We ran HSE06 on an O vacancy adjacent to Hf replacing La (V_O–Hf_La) in hexagonal lanthanum oxide (No. 164) (charge -3, spin 1, on the O site with 4 La at a mean 2.39 Å, about Cs symmetry, nucleus: La with 6 O at 2.38 to 3.01 Å, with the most spin) (remark: hardly checked against measurements for such a metal; the ground state is unsure; the orbital term is left out, and may be large; the isotropic part lacks core polarization) and found that its ¹³⁹La A-tensor principal component (smallest in magnitude) is 43.6 MHz, its middle eigenvalue of the ¹³⁹La hyperfine interaction tensor (ordered by absolute value) is 56.1 MHz and its largest-magnitude principal value of the HFC tensor A(¹³⁹La) is 65.2 MHz.

When an O atom (neighbours Ga at 1.85 Å (which has 4 O), Ga at 1.86 Å (4 O), Ga at 1.98 Å (4 O)) in non-crystalline Ga-Zn oxide of metal composition Ga:Zn = 2:1 (no defects, quench #7, broadening = 1 eV, energy calibrated to expt. ZnO peak) is calculated with r2SCAN with a full core hole (remark: not checked against measurements; a learned potential made the glass), the O K-edge σ_abs at peak 1 of 3 is 1.19 Mb, the X-ray absorption cross-section σ at the 2nd of 3 O K-edge peaks is 0.99 Mb and the O K-edge absorption cross section at the 3rd of 3 peaks is 0.33 Mb.

We ran r2SCAN on an In atom (bonded to 4 O; 3.85 Å from the defect) at an O vacancy with one H 2.6 Å away (charge -1; as H on metal; the missing O was bonded to 3 In; the metals nearest to the vacant site are In at 1.7 Å, In at 1.8 Å, In at 2.3 Å, In at 3.1 Å and Ga at 3.4 Å) in amorphous indium gallium zinc oxide with an atomic ratio of In:Ga:Zn = 2:1:1 (remark: not checked against measurements; a learned potential made the glass; it may ionize in a larger cell; metals trap two of the electrons, and in HSE06 such forms are almost never as stable as charge +1; without the cell's charged background, about 0.2 eV higher per unit of positive charge; with the core hole its sign may differ) and found that its initial-state In 1s core-level binding energy shift relative to the In average in the defect-free film is 0.29 eV and its In 1s binding energy shift without final-state effects, relative to the same atom in the absence of the defect is 0.11 eV.

We ran HSE06 on Si on Al's site next to a vacancy of N in wurtzite AlN (P63mc) (net spin 1 μB at charge +1 and 0 μB at charge 0) (remark: such values missed their lab check) and found that its energy released on relaxing charge state +1 from the equilibrium geometry of charge state 0 to its own is 0.80 eV, its Huang–Rhys factor in charge state +1, starting from the geometry of charge state 0 is 16, its effective phonon energy ħΩ in charge state +1, along the +1/0 configuration coordinate is 44 meV, its energy released on relaxing charge state 0 from the equilibrium geometry of charge state +1 to its own is 0.76 eV, its Huang–Rhys factor in charge state 0, starting from the geometry of charge state +1 is 14 and its effective phonon energy ħΩ in charge state 0, along the +1/0 configuration coordinate is 46 meV.

When the reaction AsH2C(CH3)3(g) + CH3* → AsHC(CH3)3* + CH4(g) (exchange with a surface group; the molecule's H atom bonds to the surface group's C atom, and the rest of the molecule stays on the surface) at a surface Ga atom on (110)-oriented GaP surface, otherwise free of adsorbates (H adsorbed on a neighboring P atom, simulation cell of 1.25 nm²) is calculated with r2SCAN+rVV10, the TS bond length of the new H-C bond is 1.50 Å, the TS bond length of the scissile As-H bond is 1.86 Å, the TS bond length of the scissile Ga-C bond is 2.18 Å and the lower limit of the transition-state imaginary vibrational frequency is 1239 cm^-1.

When Mn adatom at a close-packed Ir(100) step is calculated with RPBE (remark: the same calculation in r2SCAN+rVV10 missed its lab check on metal adatoms), the atomic adsorption energy at the ascending step edge, relative to the free atom (negative if bound) is -4.292 eV.

When La on Zr's site next to N on O's site in monoclinic ZrO2 (P21/c) (charge +3, spin 1/2, on the O site with 3 Zr at a mean 2.09 Å, about C1 symmetry, nucleus: Zr with 7 O at 2.04 to 2.44 Å, 3.41 Å from the atom with the most spin) is calculated with r2SCAN on HSE06 geometries, the quadrupolar coupling constant of ⁹¹Zr is -42.2 MHz and the spin density integrated over the atom's Voronoi cell is 0.009 electrons.

We ran HSE06 on r2SCAN geometries on an O atom (bonded to 4 In; 2.55 Å from the defect) at an O vacancy holding two H (charge 0; as two H on metals; the missing O was bonded to 2 In and 1 Zn; nearest metals Zn at 1.9 Å, In at 2.2 Å, In at 2.4 Å, Zn at 3.2 Å and In at 3.4 Å) in amorphous In-Zn oxide (In:Zn = 5:1) (remark: such values missed their lab check; a learned potential made the glass; the structure isn't a minimum in HSE06) and found that its ¹⁷O quadrupolar coupling constant C_Q is -3.65 MHz.

When N on C's site next to Si on C's site in 4H-SiC (P63mc) (4H polytype, charge 0, spin 1/2, on the hexagonal site of C and the quasi-cubic site of C, about Cs symmetry) is calculated with HSE06 (remark: this charge is never the stable one), the sum of C atomic spin populations is 0.25 electrons, the sum of N atomic spin populations is 0.06 electrons and the sum of Si atomic spin populations is 0.69 electrons.

We ran r2SCAN+rVV10 on rescaled r2SCAN geometries on B bound to the Ti vacancy in AlTiN2 (No. 141) (remark: not checked against measurements; the lone vacancy reconstructs, with one Al atom moved from its own site to a site of Ti) and found that its base-10 logarithm of the number of vacancies per host atom needed to bind half of the boron atoms at 100 °C is -55.9, its base-10 logarithm of the number of vacancies per host atom needed to bind half of the boron atoms at 400 °C is -31.0 and its base-10 logarithm of the number of vacancies per host atom needed to bind half of the boron atoms at 800 °C is -19.5.

When B on Mg's site next to Li on Mg's site in MgO (Fm-3m) (charge +1, spin 1/2, about Cs symmetry, nucleus: Mg with 6 O at 2.04 to 2.14 Å, 2.14 Å from the atom with the most spin, mean of 2 alike) is calculated with r2SCAN on HSE06 geometries (remark: HSE06, which gave the structure, may spread the hole too far), the CQ(²⁵Mg) is 1.96 MHz and the spin density integrated over the atom's Voronoi cell is -0.005 electrons.

When a surface Hf atom (bonded to 3 O and 4 F, and to O of the adsorbate; 2.1 Å below the adsorbate-free surface's top heavy atom) beside intact adsorbed CoCp(CO)2 on fluorinated (-111) facet of m-HfO2 (θ_F = 18.3 nm⁻²) (surface coverage 0.76 nm⁻²) is calculated with r2SCAN on r2SCAN+rVV10 geometries (remark: the surface is metastable, as it has a lower form; a bond of the surface opens; less sure, as electrons probably drifted into a level that the hole pulls down), the QTAIM charge of Hf in the presence of the core hole, including the hole's charge is 2.78 e.

When wurtzite AlN with In on 4.17% of the cation sites and Gd on 4.17% of the cation sites (stress-free, one quasi-random Al44In2Gd2N48 cell, uniform polarization reversal through the layered hexagonal structure) is calculated with HSE06 on r2SCAN+rVV10 geometries (remark: not checked against measurements), the transition-state energy for polarization switching, relative to the initial polar state is 246.7 meV per formula unit.

We ran G0W0@ωB97X-D3(BJ)//ωB97X-D3(BJ) on gaseous Sn(vinyl)2 (name: divinyltin) and found that its EB of occupied level 1 (numbered from the HOMO, degenerate levels grouped) is 8.3 eV.

We ran optB88-vdW on rev-vdW-DF2 geometries on an ordered monolayer of the aminosilane C22H49NSi (O-H* + R-SiMe2(NMe2) → O-SiMe2R* + HNMe2, R = octadecyl) on hydroxylated alpha-Al2O3(1-102), 4.1 terminal OH nm⁻² and 4.1 bridging OH nm⁻² (remark: not checked against measurements; a small difference, which magnifies errors) and found that its ΔE per added molecule (2.05 → 2.74 molecules/nm², ΔE < 0 favorable) is -2.1 eV.

We ran r2SCAN with a full core hole on an O atom (neighbours Zn at 1.91 Å (which has 4 O), In at 2.06 Å (5 O), In at 2.14 Å (4 O); 3.15 Å from the defect) at an O vacancy (charge 0; the missing O was bonded to 1 In and 3 Zn; nearest metals In at 1.4 Å, Zn at 1.9 Å, Zn at 2.0 Å, Zn at 2.2 Å and Zn at 3.2 Å) in amorphous indium gallium zinc oxide with an atomic ratio of In:Ga:Zn = 2:1:3 (remark: such values missed their lab check; a learned potential made the glass) and found that its change in oxygen K-edge X-ray absorption onset energy from that of the same atom without the defect is -0.67 eV and its change in oxygen K-edge X-ray absorption centroid energy from that of the same atom without the defect is 0.00 eV.

We ran optB88-vdW//rev-vdW-DF2 on the Langmuir–Hinshelwood step NH3* + O* → NH2* + OH* on the (10-15) surface of Ru precovered with 8.9 O per nm² (surface cell area 1.35 nm²) (remark: not checked against measurements; the layer rearranges into a higher form than its reference, and a lower one may exist; the search may have missed a lower arrangement of the layer) and found that its ΔEr (each adsorbed species calculated separately) is -0.02 eV.

When the AbA–BcB stacking of bilayer WSSe with its S-W-Se sheets in S-to-S contact (biaxially strained by +2%, stacking written from the bottom layer up, anion sites capitalized) is calculated with LDA (remark: not checked against measurements), the d_int (distance between the layers' facing atomic planes) is 2.860 Å, the Δφ (electrostatic potential in vacuum, above minus below) is -103.0 mV, the wavenumber of the rigid-layer shear mode is 18.7 cm^-1, the layer-breathing phonon frequency with the layers treated as rigid is 29.3 cm^-1, the K-point splitting of the top two valence bands is 112 meV and the avg. ESP at upper-layer atoms minus avg. ESP at lower-layer atoms is -102.6 mV.

When an extra Ga atom in amorphous Ru37Ta37N26 (relaxed from the largest voids, mean over sites) is calculated with r2SCAN (remark: this method missed its lab check; a learned potential made the glass; other atoms move most in some hops; single hops understate the barrier to diffusion), the lowest single-hop migration barrier is 1.33 eV and the solution energy at the saddle point of the lowest-barrier hop, relative to bulk Ga is 2.11 eV.

We ran optB86b-vdW on r2SCAN geometries on vacancy-mediated Ag diffusion in titanium disilicide (No. 63) (substituting for Ti, with an Ti vacancy partner, cell setting a < c < b, rich conditions bounded by the elemental phases or by spontaneous vacancy formation, other compounds neglected) (remark: the same calculation in r2SCAN missed its lab check; an upper bound; diffusion in real samples may be far faster) and found that its activation energy of diffusion with equilibrium vacancies, Ti-rich is 6.63 eV and its activation energy of diffusion with equilibrium vacancies, Si-rich is 4.94 eV.

We ran PW6B95-D3(BJ)//ωB97X-D3(BJ) on a ligand-exchange intermediate for WBr5(g) + Al(CH3)2Cl(g) → WBr4Cl(g) + Al(CH3)2Br(g) (multiplicity 2, with the old bond retained and the new bond formed) (remark: not checked against measurements; strong spin-orbit coupling is left out) and found that its ΔH(298 K) relative to separated reactants is -102.2 kJ mol⁻¹.

When rock salt Al0.75Sc0.25N with As on 2.08% of the anion sites (cell and ions relaxed to zero stress, single Al36Sc12N47As SQS cell) is calculated with r2SCAN+rVV10 (remark: not checked against measurements), the unit-cell edge length a is 4.202 Å.

When ZrCp(NMe2)3 adsorbed on Ge(100)-(2×1), with one H on each dimer atom (coverage 0.78 per nm², intact) is calculated with r2SCAN+rVV10 (remark: at best metastable, as a reacted form is lower in r2SCAN+rVV10), the surface distortion energy is 0.01 eV, the deformation energy of the adsorbate is 0.02 eV, the interaction energy of adsorbate and substrate frozen in their adsorbed geometries is -0.72 eV and the E_ads,nl (nonlocal dispersion part of the adsorption energy) is -0.56 eV.

When SiClF2* → SiClF* + F* on Si/Ti-terminated Ti5Si3(0001) is calculated with r2SCAN+rVV10//rev-vdW-DF2 (remark: not checked against measurements; run without spin, with rev-vdW-DF2's change with spin added; the program warned about an electronic state), the ΔEr (each adsorbed species calculated separately) is -1.02 eV.

When N replacing O adjacent to Mg replacing Ga (N_O–Mg_Ga) in β-gallium oxide (charge +3, spin 1/2, on the O site with 3 Ga at a mean 1.91 Å and the Ga site with 6 O at a mean 2.00 Å, about C1 symmetry, nucleus: O with 1 N at 1.34 Å and 2 Ga at 2.03 to 2.25 Å, 1.34 Å from the atom with the most spin) is calculated with PBEsol on HSE06 geometries, the Fermi contact hyperfine coupling a_iso of ¹⁷O is -7.02 MHz, the ¹⁷O anisotropic HFCC A_aniso (A∥ = A_iso + 2A_aniso) is -26.2 MHz, the ¹⁷O quadrupolar coupling constant CQ is -10.7 MHz and the spin density integrated over the atom's Voronoi cell is 0.150 electrons.

When the band of the C-C stretch of CH bonded to two C and Hf (mixed with the bend of CH bonded to two C and Hf; 2 modes per cell) at the reacting site after the step O-H* + HfCp(NMe2)3 → O-Hf(C5H5)(NMe2)2* + HNMe2 on (101)-oriented alpha-cristobalite SiO2 with 4.9 Q3 Si-OH surface sites per nm² (cell area 1.6 nm²) is calculated with rev-vdW-DF2 (remark: such values missed their lab check in r2SCAN+rVV10; the product may have lower forms), the harmonic vibrational frequency (intensity-weighted average) is 1364 cm^-1.

When the reaction Ga(CH3)3(g) → Ga(CH3)2* + CH3* (dissociative adsorption; Ga(CH3)2 goes to the As atom and CH3 to the Ga atom) at two bonded surface atoms (bare Ga and bare As) on clean GaAs(111)A-2×2 (1.66 nm² cell) is calculated with transition-state theory on ωB97M-V//r2SCAN+rVV10 (remark: r2SCAN+rVV10 missed its lab check on barriers), the log10(rate/s⁻¹) per free site from the gas at 1 Torr, 400 °C is 2.5, the log10(rate/s⁻¹) per free site from the gas at 1 Torr, 550 °C is 1.9, the log10(rate/s⁻¹) per free site from the gas at 1 Torr, 700 °C is 1.5, the log10 of the surface reaction rate constant in s⁻¹, starting from the adsorbed state, at 400 °C is 10.0, the log10 of the surface reaction rate constant in s⁻¹, starting from the adsorbed state, at 550 °C is 10.2 and the log10 of the surface reaction rate constant in s⁻¹, starting from the adsorbed state, at 700 °C is 10.4.

We ran PBEsol on cobalt aluminide (No. 221) ((110)[001] shear at a constant hydrostatic pressure of 4 GPa, other stress components relaxed, stress and strain relative to the hydrostatic state) and found that its true shear stress at a shear strain of 1.4% is 2.26 GPa, its true shear stress at a shear strain of 3.5% is 5.60 GPa, its true shear stress at a shear strain of 7% is 10.8 GPa, its true shear stress at a shear strain of 10.5% is 15.4 GPa, its true shear stress at a shear strain of 14% is 19.0 GPa and its true shear stress at a shear strain of 17.5% is 21.7 GPa.

When one Br atom filling a single Si vacancy 1.9 Å beneath the Co/Si-terminated (110) facet of CoSi2 is calculated with rev-vdW-DF2 (remark: this method missed its lab check on pure metals; metastable, as the impurity lies over 1 eV lower away from the site), the substitutional formation energy E_f (μ_Br from gaseous HBr minus 1/2 H2, μ_Si from bulk solid Si) is 3.25 eV and the segregation energy relative to the equivalent site 3.8 Å below the surface (negative if this site is favored) is 0.13 eV.

We ran PBEsol on r2SCAN geometries on interstitial Ge in Ta2AlC (P63/mmc) (remark: not checked against measurements) and found that its solution energy of Ge relative to bulk Ge is 2.16 eV.

When W migration by the vacancy mechanism in TiAl3 (I4/mmm) (starting from W on Al's site and a vacancy of Al, whose lowest pair has W moved to Ti's site) is calculated with r2SCAN, the net Bader charge of the W atom in the transition state is -2.26 e, the transition-state tungsten magnetic moment is 0 μ_B, the V_rel (saddle point) is -1.8 Å^3, the minimum W-Al distance at the transition state is 2.69 Å and the minimum W-Ti distance at the transition state is 2.75 Å.

We ran r2SCAN+rVV10 on the isolated Ru adatom on Mg(0001) at an A step (square microfacet) (remark: the adatom is metastable, as it's lower once it enters or rearranges the surface) and found that its distance to the nearest Mg atom at the step's foot is 2.51 Å and its absolute Hirshfeld spin magnetic moment at the base of the step is 0.97 μ_B.